Calculations on zincblende Al0.75Sc0.25N with 2.08% of the cations replaced by Zn and 2.08% of the anions by O (relaxed lattice parameters and positions (zero stress), one Al35Sc12ZnN47O SQS, no configurational averaging) with r2SCAN+rVV10 yield a CN_eff(Al) of 4.0, a mean bond length around Al of 1.906 angstrom, a CN_eff(Sc) of 4.0, a mean bond length around Sc of 2.062 angstrom, a CN_eff(Zn) of 3.8 and a mean bond length around Zn of 2.012 angstrom. Calculations on the gas-phase reaction AlBr3 + NH3 → AlBr2(NH2) + HBr with ωB97M-V//PBE0-D3(BJ) (remark: not checked against measurements) yield an enthalpy change of the reaction at 298 K of 49.5 kJ/mol, a Gibbs free energy change of the reaction at 298 K and 1 bar of 48 kJ/mol, a Gibbs free energy change of the reaction at 500 K and 1 bar of 45 kJ/mol and a Gibbs free energy change of the reaction at 700 K and 1 bar of 42 kJ/mol. With DFT (r2SCAN), we obtain for a Ga atom (bonded to 4 O at 1.82 to 1.98 Å) in a-GaZnO (Ga:Zn = 2:1) (pristine structure from quench run 2) (remark: such values missed their lab check; a learned potential made the glass) a gallium-71 quadrupolar coupling C_Q of 26.7 MHz and a quadrupolar asymmetry parameter η_Q of 0.28. Calculations on a pair of neutral Ta and Au atoms in vacuum (lowest potential curve found, separated-atom asymptote set to zero) with scalar-relativistic ωB97M-V (remark: not checked against measurements; lacks spin-orbit coupling, which matters here) yield an interatomic potential energy U(r) at r = 1.8 Å of 6.176 eV, an interatomic potential energy U(r) at r = 2 Å of 1.022 eV and an interatomic potential energy U(r) at r = 2.2 Å of -1.063 eV.